{"formula": "LaF3(0001)", "case": "ligand transfer F* + AlCl(CH3)2 → CH3* + AlFCl(CH3), which hands CH3 to a top La atom (originally bonded to 9 F; already with 1 CH3 in place of as many F), 1.33 nm² cell", "xc": "r2SCAN+rVV10", "Bader charge on the reacting La atom in the transition state [e]": 2.28, "Bader charge on the reacting F atom in the transition state [e]": -0.88, "Bader charge on the reacting Al atom in the transition state [e]": 2.44, "Bader charge on the reacting C atom in the transition state [e]": -0.51}